According to HSE, the (011) surface of CuGaTeSe (I212121) (ending in Cu over Te, from the bulk band edges) has an electron affinity of 4.0 eV.

At the r²SCAN level, Ta₃GaC₂ (P6₃/mmc, #194) shows a cell volume per atom of 13 Å³ per atom.

According to r²SCAN, the (101) surface of Y4GeS3 (I4/mmm) (ending in half a plane of YS over YS and YGe) has a surface formation energy of 1.1 J/m2.

According to r²SCAN, Y5HfN6 (C2/m) has a Hf–N nearest-neighbor distance of 2.30 Å and an Y–N nearest-neighbor distance of 2.40 Å.

At the HSE level, the (100) Ag₂HgSiTe₂Se₂ surface (C2, #5) (Ag termination above Te, from the bulk band edges) shows an electron affinity of 4.2 eV.

At the r²SCAN+rVV10 with HSE06 band edges level, a Ge vacancy defect in GeAsSe (C2/m, #12) shows a zero-phonon line (ZPL) for hole capture at q = -2 of 0.89 eV, an E_rel (h⁺ capture at q = -2) of 0.18 eV, a mean phonon energy of the q → q + 1 hole-capture transition with q = -2 of 12 meV, a Huang–Rhys factor S (lower bound, hole capture, q = -2) of 15.3, a classical hole capture barrier from the configuration coordinate diagram (initial charge -2) of 0.68 eV and a luminescence band maximum for radiative capture of a hole by the defect with charge -2 of 0.71 eV.

According to r²SCAN+rVV10 with HSE06 band edges, a Mg antisite on the Al site in MgAl₂S₄ (R3̄m, #166) (remark: further charges may be stable) has a ZPL (e⁻ capture at q = 0) of 2.20 eV, a lattice relaxation energy for electron capture by the 0 charge state of 0.54 eV, an average phonon energy for electron capture in charge state 0 of 39 meV, a lower-bound Huang-Rhys factor for capture of an electron by the defect with charge 0 of 13.7, a classical barrier for nonradiative electron capture in the 0 charge state of 1.28 eV and an emission peak energy for radiative electron capture in charge state 0 of 1.66 eV.

According to r²SCAN, the (001) RbMgPO₄ surface (Pnma, #62) (O termination above Rb, from the bulk band edges) has an electron affinity of 0.7 eV.